Calculated properties

P solute at the Σ3 (112)[1-10] STGB in fcc Cu, area per solute atom of 0.63 nm² by RPBE (remark: only its sign in r2SCAN was checked against measurements) → Rice-Wang change in the work of separation per solute atom (negative if embrittling) (solute left where the cleavage finds it) -0.42 eV